{"compound": "1T'-TaTe2", "method": "r2SCAN+rVV10", "spin polarisation of the current, negative for the minority spin [%]": 0.00, "root-mean-square Fermi velocity [10⁵ m/s]": 3.97, "lowest plasma frequency of any direction [eV]": 1.40, "resistivity times mean free path [10⁻¹⁶ Ω m²]": 39.7, "resistivity times mean free path, along the best axis [10⁻¹⁶ Ω m²]": 19.3, "resistivity times mean free path, along the worst axis [10⁻¹⁶ Ω m²]": 88.5}